Calculations on one hafnium atom incorporated on the nickel sublattice of NiSi2 at 0.7 Å below the silicon-terminated (111) face with RPBE on rescaled rev-vdW-DF2 geometries (remark: the same calculation in rev-vdW-DF2 missed its lab check on pure metals) yield an energy to replace one nickel atom with hafnium, using solid hafnium and ferromagnetic solid nickel as reservoirs of 1.29 eV.

With transition-state theory on r2SCAN+rVV10, we obtain for the reaction HfCl4 → HfCl4* (between the inhibitors) at a full inhibitor layer of trimethoxy(propyl)silane (bound by Si(nPr)(OMe)3 → SiC5H13O2* + CH2O* + ½ H2; 2.0 per nm²) on clean Mo(110) surface (1.54 nm² supercell, gas pressure 10 Pa) (remark: not checked against measurements; from a constrained structure, not a true saddle; the inhibitors move aside, over an unknown barrier; the top may be a constrained point on the way into the layer; with estimated vibrations) an Ea(from adsorbed state, 250 °C) in the Arrhenius rate law of 0.48 eV, a log10 of the attempt frequency for reaction from the adsorbed state in s⁻¹ at 250 °C of 12.1, a log10 of the forward rate constant from the adsorbed state (s⁻¹) at 250 °C of 7.4, a log10 of the reverse rate constant in s⁻¹ at 250 °C of -6.1 and a log10 of the reaction probability per surface collision at 250 °C of -5.4.

Calculations on Zn on Ga's site in beta-Ga2O3 (space group C2/m) (charge 0, spin 1/2, on the Ga site with 4 O at a mean 1.84 Å, about Cs symmetry, nucleus: Ga with 6 O at 1.94 to 2.09 Å, 3.71 Å from the atom with the most spin) with PBEsol on HSE06 geometries (remark: the isotropic part lacks core polarization) yield a Fermi contact term for ⁶⁹Ga of -7.20 MHz and an anisotropic part (A∥ − a_iso)/2 of the ⁶⁹Ga hyperfine interaction of 0.05 MHz.

Calculations on N segregant at the O-terminated Rh(111)/SiO2(0001) coincidence interface (SiO2 as α-quartz) (solute coverage 1 atom per 0.81 nm², 13:4 coincidence cell, 13.9° rotation, SiO2 strained -1.5% and -1.5%) with r2SCAN meta-GGA (remark: not checked against measurements; an idealized interface, with no sites tried inside the SiO2) yield an E_seg at the most stable segregation site, relative to an interstitial site in bulk Rh (negative if bound) of -0.96 eV.